Computed values

DFT (LDA) predicts that cubic Fe4HfPd in F-43m, No. 216 (under +6.75% shear between [110] and [001]) has a D(E) averaged from about 0.2 eV below to about 0.2 eV above E_F of 1.151 states/eV per atom, a spin polarization near the Fermi level of -25.35 % and a maximum site-projected spin moment of 2.010 Bohr magnetons.

DFT-PBEsol predicts that orthorhombic ordered Hf0.5Ti1.5Ge in Fmm2, No. 42 has a D(E) averaged from about 0.4 eV below to about 0.4 eV above E_F of 0.634 states/eV per atom, a G_VRH of 97.13 GPa, a Young's modulus (Voigt–Reuss–Hill average) of 236.4 GPa, a highest zone-center phonon frequency of the computed cell of 325.8 cm-1, an alloy formation enthalpy from the I4/mcm parent compounds Hf2Ge and Ti2Ge of 21.16 meV atom⁻¹ and a polycrystalline Poisson's ratio ν (Hill average) of 0.217.